NiCoPt2Ir4Si8 in Cm, monoclinic; SevenNet-l3i5 (machine-learned potential); formation enthalpy: -0.65 eV/atom
Mo(001) slab, film 4.7 angstroms in thickness; GGA-PBE; surface energy γ: 3.44 J m-2; vs experimental value: Mo (Im-3m): mean surface energy = 1.96 J/m² (solid-vapor, at the melting point)